At the PBEsol level, tetragonal Cs2CdF4 (space group I4/mmm, No. 139) shows a mean electron mass of 0.48 electron masses.

According to EV93, orthorhombic Sc2S2Te (space group Immm, No. 71) has a mean electron mass of 0.86 electron masses.

At the rev-vdW-DF2 level, an atomically thin sheet of monoclinic WMoSSe3 (space group Pm, No. 6) (1 layer) (remark: doubtful) shows a mean electron mass of 0.50 electron masses.

According to r2SCAN, monoclinic Ca4Mg2As2BiSb (space group Cm, No. 8) has a mean electron mass of 0.33 electron masses.

According to HSE06, tetragonal In2NbVO8 (space group I-4, No. 82) (remark: doubtful) has a mean electron mass of 1.44 electron masses.

At the PBEsol level, tetragonal PbF3 (space group I4/mmm, No. 139) shows a mean electron mass of 0.42 electron masses.

At the AM05 level, tetragonal BaCuPS4 (space group I-4, No. 82) shows a mean electron mass of 1.47 electron masses.

According to HISS+SOC, rhombohedral Zn5S2SeTe2 (space group R3m, No. 160) has a mean electron mass of 0.17 electron masses.

At the LDA level, an atomically thin sheet of monoclinic BiSeI (space group P2_1/m, No. 11) (3 layers) shows a mean electron mass of 0.18 electron masses.

At the LMBJ level, orthorhombic Al2Se3 (space group Cmc2_1, No. 36) shows a mean electron mass of 0.60 electron masses.

At the LDA level, rhombohedral NaRhSe2 (space group R-3m, No. 166) shows a mean electron mass of 0.24 electron masses.

At the WC level, monoclinic Mg3HfTi2N6 (space group C2/m, No. 12) (remark: doubtful) shows a mean electron mass of 0.40 electron masses.

According to r²SCAN+rVV10, Y4Cu4O4Se3S (space group I4mm) has a mean electron mass of 0.29 electron masses.

At the r²SCAN+D3(BJ) level, monoclinic Hg2SrZnO4 (space group P2/m, No. 10) shows a mean electron mass of 0.49 electron masses.

According to r2SCAN, trigonal Be8Se7O (space group P3m1, No. 156) has a mean electron mass of 0.39 electron masses.

At the r2SCAN level, rhombohedral Ga2AlB2As5 (space group R3m, No. 160) shows a mean electron mass of 0.22 electron masses.

According to PBEsol, YMn3Al3GaO12 (space group R-3) (remark: not the ground state; doubtful) has a mean electron mass of 1.58 electron masses.

According to PBEsol, tetragonal CdHg2ZnS4 (space group I-42m, No. 121) has a mean electron mass of 0.05 electron masses.

At the mBJ level, monoclinic InGa3V4O16 (space group C2, No. 5) shows a mean electron mass of 2.43 electron masses.

At the LDA level, monoclinic PbRuO3 (space group P2_1/m, No. 11) (remark: doubtful) shows a mean electron mass of 1.18 electron masses.

According to PBEsol, Cu3AgAl4O8 (space group R-3m) has a mean electron mass of 0.64 electron masses.

According to HSE06, KInSbH (space group R3m) has a mean electron mass of 0.10 electron masses.

At the r2SCAN level, monoclinic Ca5S4Se (space group C2/m, No. 12) (remark: doubtful) shows a mean electron mass of 0.42 electron masses.

At the mBEEF level, tetragonal Mg4ZnSe5 (space group I-4m2, No. 119) shows a mean electron mass of 0.23 electron masses.

According to PBEsol, monoclinic Sc4Ta3NbO16 (space group C2, No. 5) has a mean electron mass of 1.83 electron masses.

At the r2SCAN level, trigonal Cs3RbK2Sb2 (space group P3m1, No. 156) shows a mean electron mass of 0.19 electron masses.

At the SG4 level, TlCdInBr6 (space group P312) (remark: doubtful) shows a mean electron mass of 0.57 electron masses.

According to TM, monoclinic YS2 (space group P2_1/c, No. 14) (remark: doubtful: the gap is so narrow that the bands may be inverted) has a mean electron mass of 0.37 electron masses.

According to r2SCAN, orthorhombic La2SeSO2 (space group Cmc2_1, No. 36) has a mean electron mass of 0.51 electron masses.

At the r²SCAN+SOC level, monoclinic ScIn2Al2N5 (space group Cm, No. 8) shows a mean electron mass of 0.28 electron masses.

At the r2SCAN level, CaZnSbH (space group R-3m) shows a mean electron mass of 0.52 electron masses.

At the vdW-DF3-opt1 level, monoclinic Sr2Ta2O7 (space group C2/m, No. 12) shows a mean electron mass of 0.55 electron masses.